LaOH (F$\bar{4}$3m, No. 216), (110) facet, slab thickness = 6.0 Å
functional: LDA
remark: doubtful: it includes the strain energy of another functional's geometry
surface energy γ: 1.0 J/m^2

ullmannite-type IrSbSe, (001) facet, slab thickness = 12.4 Å
functional: r²SCAN
surface energy γ: 1.2 J/m^2

LaYCu$_{2}$O$_{4}$ (P$\bar{3}$m1, No. 164), (11$\bar{2}$0) facet, slab thickness = 5.5 Å
functional: r²SCAN
surface energy γ: 1.0 J/m^2

YTi$_{2}$Ru$_{3}$ (P4/mmm, No. 123), (110) facet, slab thickness = 6.6 Å
functional: PBEsol
surface energy γ: 2.2 J/m^2

CoCu$_{8}$ (I4/mmm, No. 139), (110) facet, slab thickness = 10.6 Å
functional: r²SCAN
surface energy γ: 1.8 J/m^2

Cs3Bi2Cl9 (P321), (10-11) surface, 10.8 Å film
functional: PBEsol+D3
remark: doubtful: it includes the strain energy of another functional's geometry
surface energy γ: 0.2 J/m^2

Mn$_{2}$FeCo (R3m, No. 160), (11$\bar{2}$0) facet, slab thickness = 7.3 Å
functional: MEAM (force field)
surface energy γ: 1.8 J/m^2

Ba$_{2}$PoMnO$_{6}$ (Fm$\bar{3}$m, No. 225), (110) facet, slab thickness = 8.7 Å
functional: r²SCAN
remark: not the ground state
surface energy γ: 1.2 J/m^2

Y3Co (Pnma), (001) surface, 15.4 Å film
functional: BEEF-vdW
remark: doubtful: it includes the strain energy of another functional's geometry
surface energy γ: 1.2 J/m^2

LaNiCuSi$_{2}$ (P4/nmm, No. 129), (100) facet, slab thickness = 8.2 Å
functional: r²SCAN+rVV10
surface energy γ: 1.7 J/m^2

MnPt2Cu6 (C2/m), (100) surface, 5.3 Å film
functional: LDA+SOC
remark: not the ground state; doubtful: it includes the strain energy of another functional's geometry
surface energy γ: 2.1 J/m^2

NdCo2B2 (I4/mmm), (100) surface, 3.5 Å film
functional: PBEsol+SOC
surface energy γ: 2.6 J/m^2

Pd$_{7}$Ag$_{2}$ (P$\bar{3}$1m, No. 162), (11$\bar{2}$0) facet, slab thickness = 9.6 Å
functional: PBEsol
surface energy γ: 1.7 J/m^2

Sc5RuPd4 (P4/mmm), (110) surface, 9.1 Å film
functional: BEEF-vdW
remark: doubtful: it includes the strain energy of another functional's geometry
surface energy γ: 1.4 J/m^2

K$_{3}$Cl$_{2}$I (P$\bar{3}$m1, No. 164), (11$\bar{2}$0) facet, slab thickness = 4.6 Å
functional: r²SCAN+D3(BJ)
surface energy γ: 0.3 J/m^2

FePdNi$_{3}$ (P$\bar{1}$, No. 2), (001) facet, slab thickness = 10.7 Å
functional: PBEsol
surface energy γ: 2.9 J/m^2